monoclinic KCr5Te8 [C2/m] was studied in r2SCAN, where its density equals 5.67 g/cc, its ΔE vs. competing phases equals -4 meV/atom, its cohesive energy per atom equals 3.17 eV per atom and its electronic density of states at the Fermi level N(EF) equals 0.21 per eV per atom.

Within r2SCAN, hexagonal CaMg2GaN3 [P6_3mc] is found to have a density of 3.77 g/cc and a cohesive energy per atom of 4.12 eV per atom.

Within r2SCAN, ScCo2Si2 [I4/mmm] is found to have a density of 5.43 g/cc, a cohesive energy per atom of 5.28 eV per atom and an electronic density of states at the Fermi level N(EF) of 0.42 per eV per atom.

Experiment gives H2Si2O3 (R-3) a density of 1.88 g/cm³ (293 K). Within PBE, trigonal HSQ [P321] is found to have a density of 1.38 g/cc, a ΔE vs. competing phases of 17 meV/atom and a cohesive energy per atom of 5.06 eV per atom.

In the lab, ZnCl2 (phase not stated) shows a density of 2.91 g/cm³ (specific gravity) and a cohesive energy of 188.6 kcal/mol. cubic zinc dichloride [Fd-3m] was studied in r2SCAN, where its density equals 3.51 g/cc, its ΔE vs. competing phases equals 38 meV/atom and its cohesive energy per atom equals 2.70 eV per atom.

Within r2SCAN, tetragonal Cu2Co3Se4 [P-4m2] is found to have a density of 5.91 g/cc, a ΔE vs. competing phases of 81 meV/atom and a cohesive energy per atom of 3.76 eV per atom.

CsNaTiO3 [Cmcm] was studied in r2SCAN+rVV10, where its density equals 4.50 g/cc, its ΔE vs. competing phases equals -11 meV/atom and its cohesive energy per atom equals 5.26 eV per atom.

As measured, HgAl2Se4 (spinel, Fd-3m) has a density of 6.06 g/cm³ (metastable high-pressure phase, X-ray density). defect chalcopyrite HgAl2Se4 was studied in r2SCAN+rVV10, where its density equals 5.30 g/cc, its ΔE vs. competing phases equals -33 meV/atom and its cohesive energy per atom equals 3.53 eV per atom.

Within PBE, Zn2SiS4 [Pmn21] is found to have a density of 3.19 g/cc, a ΔE vs. competing phases of 29 meV/atom and a cohesive energy per atom of 3.45 eV per atom.

Within r2SCAN+U, monoclinic MnRuO4 [P2_1/c] is found to have a density of 6.12 g/cc.

Within PBE, rhombohedral NbVO2 [R-3m] is found to have a density of 6.43 g/cc, a ΔE vs. competing phases of 23 meV/atom, a cohesive energy per atom of 6.63 eV per atom and an electronic density of states at the Fermi level N(EF) of 0.58 per eV per atom.

Within r2SCAN, B2 TiCo is found to have a density of 6.65 g/cc, a ΔE vs. competing phases of -90 meV/atom, a cohesive energy per atom of 5.11 eV per atom and an electronic density of states at the Fermi level N(EF) of 0.58 per eV per atom.